Simulation summary

According to r²SCAN+rVV10//rev-vdW-DF2, the reaction Ru(C2H5)Cp(CO)* → RuCp(CO)* + C2H5* on Ru(10-15) (remark: this method puts whole depositions too far uphill) has a ΔE of reaction with adsorbates at infinite separation of -0.80 eV.
According to HSE06-D3(BJ)//r²SCAN+rVV10, the reaction O-H* + HfCp(NMe2)3 → O-Hf(C5H5)(NMe2)2* + HNMe2 (HfCp(NMe2)3 = (cyclopentadienyl)tris(dimethylamido)hafnium) at a full inhibitor layer of trimethoxy(phenyl)silane (bound by SiPh(OMe)3 + H* → SiC8H11O2* + CH4O; 2.1 per nm²) on a-SiO2 with an OH site density of 4.1 sites/nm² (lateral cell area: 1.45 nm²) (remark: not checked against measurements; one patch of a glass that a learned potential made; the slab has a lower form) has a ΔE, separated reactants → adsorbed products of 0.30 eV and a reaction energy between isolated reactants and isolated products of -0.06 eV.
According to RPBE//rev-vdW-DF2, the reaction N2H4* + O* → NH2NH* + OH* on Mo(110) precovered with 10.7 O per nm² (simulation cell of 1.12 nm² in the surface plane) (remark: not checked against measurements; the layer has a lower arrangement that the search missed) has a ΔE of reaction with adsorbates at infinite separation of -0.10 eV.
At the optB88-vdW//rev-vdW-DF2 level, the H-transfer step from adsorbed CH2CO to the Rh(111) surface, CH2CO* → CHCO* + H* (remark: not checked against measurements) shows a ΔE of reaction with adsorbates at infinite separation of -0.12 eV.